crystal & symmetry & system & functional & remark & +1/0 charge-state transition energy at the dislocation core, referenced to the bulk valence band edge [eV] & +1/0 charge-state transition energy in the bulk crystal, away from the dislocation, referenced to the bulk valence band edge [eV] & 0/-1 charge-state transition energy in the bulk crystal, away from the dislocation, referenced to the bulk valence band edge [eV] \\
\hline
Si & Fd-3m & interstitial N at the Frank partial of interstitial type, Burgers vector 1/3⟨111⟩, line along ⟨110⟩, fault plane (111), core structure: 5/7 ring, with every atom fourfold, one defect per 15.4 Å of line & r2SCAN & not checked against measurements & 0.24 & 0.24 & 0.57 \\